Computed values

crystal & symmetry & functional & computed electronic band gap [eV] \\
\hline
TlBiF4 (thallium bismuth fluoride) & P4/mmm, no. 123 & HSE & 4.7 \\